First-principles data

At the HSE06 ΔSCF on r²SCAN+rVV10 geometries level, a C atom (in C4H12NSi; bonded to 3 H and C; one of 2 alike) of reacted SiH2(NEt2)2 (split into C4H12NSi (on O) and C4H10N (on Si)) on dehydrated amorphous SiO2 surface exposing strained silicon atoms and bearing 1.4 free OH groups per square nanometer (adsorbed at an areal density of 0.69/nm²) (remark: not checked against measurements; one small patch, and a learned potential made the glass; the surface is metastable, as it has a lower form; other products may be lower) shows a core-level C 1s binding-energy shift (relative to C bonded to 3 H and C in gaseous SiH2(NEt2)2) of 0.27 eV.